Computed values

| formula | symmetry | case | theory | remark | result |
|---|---|---|---|---|---|
| a-In–Ga–Zn–O with cation ratio In:Ga:Zn = 2:3:1 | - | O atom (bonded to 1 In, 1 Ga and 1 Zn; 3.14 Å from the defect) at an O vacancy with one H 2.6 Å away (charge -1; as H on metal; the missing O was bonded to 3 In; the metals nearest to the vacant site are In at 1.5 Å, In at 2.0 Å, In at 2.3 Å, Ga at 3.1 Å and Zn at 3.2 Å) | LAK on r²SCAN geometries | such values missed their lab check; a learned potential made the glass; metals trap two of the electrons, and in HSE06 such forms are almost never as stable as charge +1 | quadrupole coupling C_Q of ¹⁷O 3.01 MHz |
| amorphous indium zinc oxide with an atomic In:Zn ratio of 5:1 | - | Zn atom (bonded to 5 O; 3.96 Å from the defect) at an O vacancy holding two H (charge +2; as one H on metal and a hydroxyl; the missing O was bonded to 3 In; nearest metals In at 2.0 Å, In at 2.1 Å, In at 2.3 Å, Zn at 3.4 Å and In at 3.6 Å) | r2SCAN meta-GGA | not checked against measurements; a learned potential made the glass; without the cell's charged background, about 0.2 eV higher per unit of positive charge; with the core hole its sign may differ | initial-state Zn 1s binding-energy shift (relative to its element's mean in the defect-free film) -0.07 eV; initial-state Zn 1s binding-energy shift (relative to the same atom without the defect) 0.17 eV |
| HfO4Zr | Pc | Al_{Zr}-Al_{Zr}, polar orthorhombic phase, Hf and Zr in alternate (001) planes, charge -1, spin 1/2, about C1 symmetry, nucleus: Hf with 7 O at 2.03 to 2.32 Å, 2.21 Å from the atom with the most spin | DD-PBE0 on HSE06 geometries | this charge is never the stable one | net spin on the atom (in its Voronoi cell) -0.006 electrons |
| amorphous In-Ga-Zn oxide (In:Ga:Zn = 4:2:3) | - | In atom (bonded to 5 O; 3.05 Å from the defect) at an O vacancy holding one H (charge -1; as H on metal; the missing O was bonded to 1 In, 1 Ga and 2 Zn; nearest metals Zn at 1.6 Å, Ga at 1.7 Å, Zn at 2.0 Å, In at 2.6 Å and Zn at 3.2 Å) | HSE06 on r²SCAN geometries | such values missed their lab check, which had only other elements; a learned potential made the glass; it may ionize in a larger cell; metals trap two of the electrons, and in HSE06 such forms are almost never as stable as charge +1 | quadrupole coupling C_Q of ¹¹⁵In 214 MHz |